{"formula": "C₂₂H₁₈N₄O₆S₂", "sg": "P2₁/c", "case": "uniaxial strain ∥ [100]: +0.5%", "xc": "rVV10", "m_h* (harmonic average over directions) [m0]": 3.469, "strain energy [meV/atom]": 0.047, "uniaxial tensile stress (negative in compression) [GPa]": 0.213}
{"formula": "TiSHCl", "sg": "R3m", "xc": "r²SCAN+D3(BJ)", "m_h* (harmonic average over directions) [m0]": 1.085}
{"formula": "C₆H₆Br₂N₂O", "sg": "P-1", "xc": "HSE06+D3", "remark": "doubtful", "m_h* (harmonic average over directions) [m0]": 3.969}
{"formula": "ordered Hf₀.₇₅Ti₀.₂₅O₂", "sg": "R-3m", "case": "pressure: 16 GPa", "xc": "r²SCAN", "m_h* (harmonic average over directions) [m0]": 0.737}
{"formula": "HfO₃", "sg": "Cmcm", "case": "(010)-plane biaxial strain: -1%", "xc": "MS0", "remark": "doubtful", "m_h* (harmonic average over directions) [m0]": 3.240}
{"formula": "Ba2MgF6", "sg": "I4/mmm", "xc": "TASK", "remark": "doubtful", "m_h* (harmonic average over directions) [m0]": 2.987}
{"formula": "LuBiH₂O₂S₂", "sg": "Pm", "case": "with the lattice vectors of YLuH₂O₂S₂", "xc": "r²SCAN", "remark": "doubtful", "m_h* (harmonic average over directions) [m0]": 0.280}
{"formula": "AgSc4AlSe8", "sg": "P-42m", "xc": "GGA-PBEsol", "m_h* (harmonic average over directions) [m0]": 0.981}